First-principles data

DFT (PBEsol) predicts that PtSi (space group P63mc) has a near-Fermi-level density of states (DOS, window half-width ≈ 0.2 eV) of 0.318 states/eV per atom, an average band velocity magnitude at EF of 9.365 10⁵ m/s and a structural energy difference relative to the P213 form of 174.7 meV atom⁻¹.

MACE-MPA-0 (machine-learned potential) gives Co₃Ir₃MoNb (space group Pm) a wavenumber of the lowest-lying optical phonon at the Brillouin zone centre (negative if imaginary) of 88.19 cm-1.

DFT (PBEsol) gives Ti₂KCP (space group P4mm) an average volume per atom of 21.5 A^3/atom.

rigid-ion Morse (force field) predicts that karrooite (magnesium dititanate) ((100) biaxial strain, ε = +1%) has an E(ε) − E(0) of 1.478 meV atom⁻¹ and a mean in-plane normal stress in the tension-positive convention of 2.023 GPa.

HSE06@PBE gives PbCdSe2 (space group P3m1) a theoretical band-gap energy of 1.51 eV.

DFT (PBE) predicts that Ag₂YTm (space group Fm3̄m) ((111) biaxial strain, ε = +1.5%) has a near-Fermi-level density of states (DOS, window half-width ≈ 0.2 eV) of 2.384 states/eV per atom, an average band velocity magnitude at EF of 1.563 10⁵ m/s, a DOS spin polarization near EF of -72.46 %, a highest spin moment of any atom of 1.325 μB, an E(ε) − E(0) of 3.721 meV atom⁻¹ and a mean in-plane normal stress in the tension-positive convention of 1.660 GPa.

DFT (PBE) gives La2GaAlO6 (space group P4/mbm) (remark: doubtful: it includes the strain energy of another functional's geometry) an enthalpy of formation of -2.94 eV atom⁻¹.

PBE+D3(BJ) predicts that LiBaP (space group P-62m) has a harmonic mean of the directional hole effective masses of 0.280 m₀, a Hill-averaged shear modulus GH of 18.37 GPa, a Hill Young's modulus EH of 47.80 GPa, a second-order elastic constant C11 of 50.22 GPa and a second-order elastic constant C12 of 32.68 GPa.